Simulation summary

Calculations on a sulfur-on-bromine substitution (S<sub>Br</sub>) in Cs<sub>3</sub>Cl<sub>2</sub>Br (P-3m1) (site fraction 1/4) with r2SCAN (remark: doubtful) yield a largest local spin magnetic moment μ<sub>spin</sub> of 0.909 μ_B.